DFT results

DFT-PBEsol predicts that Al3 Ni4 Zn1 (No. 123) has a lattice constant a of 5.712 Å, a lattice constant c of 2.863 Å, a density of 6.774 g/cm³ and a mean distance to the nearest neighbour of 2.466 Å.

PET-OMat-S (machine-learned potential) predicts that Co1 Cu1 W2 (No. 123) has a lowest optical phonon at the zone centre (negative if imaginary) of 97.81 cm⁻¹.

DFT-PBEsol gives Ag1 Ni1 O4 (No. 38) a volume of 10.2 Å³/atom.

r2SCAN+rVV10 predicts that Hf3Mo3CN5 (P2/m) has a volume of 10.9 Å³/atom.

DFT-PBEsol predicts that Se2 Te1 Y2 (No. 119) has a mean electron mass of 0.21 m_e.

MACE-MPA-0 (machine-learned potential) predicts that Bi2RuScO6 (R3) has a shear modulus (Hill average) of 40.67 GPa, a Young's modulus (Hill average) of 106.9 GPa, an elastic constant C11 of 178.4 GPa, an elastic constant C12 of 106.8 GPa, an elastic constant C13 of 65.36 GPa and an elastic constant C33 of 99.10 GPa.

MACE-MPA-0 (machine-learned potential) predicts that MnP-type platinum silicide (+1.2% biaxial strain in the (001) plane) has an energy relative to the unstrained cell of 3.211 meV/atom and a mean in-plane stress, positive in tension of 2.741 GPa.

PBE+D3(BJ) gives a sheet of cadmium chloride an electron affinity of 4.00 eV.

DFT (LDA) predicts that germanium selenide (No. 186) has an energy relative to the Pnma structure of 163.2 meV/atom.

DFT-PBE gives Mg3ZnO4 (Pm-3m) (-1.6% biaxial strain in the (001) plane) (remark: without LO-TO splitting) a top optical phonon of 534 cm-1.

DFT-r2SCAN predicts that a sheet of Ga6 S1 Se2 Te3 (remark: doubtful) has an ionization energy of 4.70 eV.

HSEsol gives zinc gallium selenide (No. 39) (remark: doubtful: it includes the strain energy of another functional's geometry) an energy relative to the I-4 order of 13.15 meV/atom.